DFT results

1. SrEuAl8 in Cmmm: PET-OMat-S (machine-learned potential) bulk modulus K 56 GPa
2. B2 RuTi in Pm-3m, cubic: SevenNet-l3i5 (machine-learned potential) bulk modulus K 241 GPa
3. Ge11Si in P3m1: SevenNet-0 (machine-learned potential) bulk modulus K 50 GPa
4. AlP in F-43m, on the lattice of AlAs: r2SCAN meta-GGA bulk modulus K 56 GPa [measured: unstrained AlP (F-43m): bulk modulus 95 GPa]
5. CSi7 in Pmm2: GFN1-xTB (tight binding) bulk modulus K 102 GPa
6. W7Co in Cmmm, orthorhombic: MACE-MPA-0 (machine-learned potential) bulk modulus K 306 GPa
7. rock-salt TaC in Fm-3m: DFT (PBEsol) bulk modulus K 346 GPa [measured: bulk modulus 283 GPa (rock salt, single crystal, from measured single-crystal elastic constants)]
8. Au in Cmcm: PET-OMAD-S (machine-learned potential) (remark: doubtful) bulk modulus K 161 GPa [measured: Au (Fm-3m): bulk modulus 173.2 GPa (300 K)]